| Compound | Space group | Method | Remark | Lowest optical phonon frequency at Γ (imaginary shown as negative) [cm⁻¹] |
|---|---|---|---|---|
| BeMn₂O₃ | Imm2, no. 44 | DFT-r2SCAN | not the ground state | 111.2 |